Simulation summary

a-InGaZnO4 (cooling rate 270 K/ps), O atom (bonded to 2 In and 1 Ga; 2.94 Å from the defect) at interstitial H (charge +1; as a hydroxyl; nearest metals Ga at 2.3 Å, Ga at 2.5 Å, In at 3.2 Å, Ga at 3.4 Å and In at 3.5 Å); LAK on r²SCAN geometries (remark: such values missed their lab check; a learned potential made the glass; includes a lasting rearrangement of the glass); ¹⁷O quadrupolar coupling constant C_Q 4.46 MHz